Simulation summary

According to LAK on r2SCAN geometries, InAs (F-43m) with Be on 3.12% of the In sites (5.6×10²⁰ cm⁻³) (periodic array of neutral dopants, at the undoped r2SCAN+rVV10 lattice, no spin-orbit coupling) (remark: not checked against measurements) has an EV − EF of 0.169 eV and a depth of the Fermi level below the CBM of 0.773 eV. At the r2SCAN-D4/SMD//B3LYP-D4 level, the aqueous cleavage of the Si-O bond of Si(OSiH3)2F-OSiH3 (a cluster model of SiO2) by HF (3 further explicit waters, etchant at 1 mol/L, an alternative to the lowest path found, associative path) (remark: this method missed its lab check) shows a Gibbs free energy barrier at 25 °C (largest rise from the reactants or any preceding minimum) of 47.9 kJ/mol. At the ωB97M-V//ωB97X-D3(BJ) level, dissociative electron capture by gaseous COF2 to give CF2 + O⁻ (remark: not checked against measurements) shows a thermodynamic energy threshold E_thr at 0 K of 5.27 eV. According to r2SCAN+rVV10, the reaction O-H* + AlHMe2 → O-AlHMe* + CH4 (AlHMe2 = hydridodimethylaluminium) on methylated a-SiO2 slab modeling SiOCH, bearing 2.8 Si-CH3 groups and 1.4 OH groups per nm² (in-plane cell area 1.45 nm²) (remark: one patch of a glass that a learned potential made; the slab may have a lower form) has an Al-O distance of the bond formed in the reaction, in the product geometry of 1.70 Å.